Calculated properties

At the transition-state theory on r²SCAN+rVV10 level, the reaction Ru(C5H5)* + H2 → RuH* + CpH on methylated amorphous SiO2 (a model of SiOCH), with 2.8 Si-CH3 and 1.4 OH per nm², carrying the product of O-H* + RuCp2 → O-Ru(C5H5)* + CpH (1.45 nm² cell, gas at 10 Pa) (remark: not checked against measurements; a lower path may exist; a spin crossing wasn't calculated; its electronic state is in doubt; one patch of a glass that a learned potential made; the product can fall back, so it assumes a further step that takes 1 s; the slab may have a lower form; with estimated vibrations) shows a log10 of the net rate per site in s⁻¹, ignoring competing reactions (150 °C) of -10.4, a log10 of the net rate per site in s⁻¹, ignoring competing reactions (250 °C) of -10.5, a log10 of the net rate per site in s⁻¹, ignoring competing reactions (350 °C) of -10.7 and a log10 of the net rate per site in s⁻¹, ignoring competing reactions (450 °C) of -10.8.